At the LDA level, HfTiSn2S5Se3 (space group Pm) (remark: doubtful: it includes the strain energy of another functional's geometry) shows an enthalpy of mixing ΔH_mix from the Pm end members Ti₂Sn₂S₅Se₃ and Hf₂Sn₂S₅Se₃ of -1.441 meV atom⁻¹.